Stillinger-Weber (force field) gives Cd$_3$Hg$_3$Se$_2$Te$_4$ [No. 156] a stiffness matrix element C44 of 17.16 GPa, a Hill-averaged Poisson ratio of 0.316, a longitudinal sound speed in the polycrystalline material of 3.189 km/s, a shear sound speed (polycrystalline) of 1.655 km/s and a θ$_D$^el of 174.2 K.